InGaZnO₄ with an amorphous structure, O atom (bonded to 2 In and 1 Ga; 2.67 Å from the defect) at interstitial H (charge -1; as a hydroxyl; nearest metals Zn at 2.6 Å, Zn at 2.7 Å, In at 2.7 Å, Ga at 3.1 Å and Ga at 3.3 Å) | HSE06 on r²SCAN geometries (remark: such values missed their lab check; a learned potential made the glass; metals trap two of the electrons, and in HSE06 such forms are almost never as stable as charge +1; includes a lasting rearrangement of the glass) | C_Q (e²qQ/h) of ¹⁷O: 5.61 MHz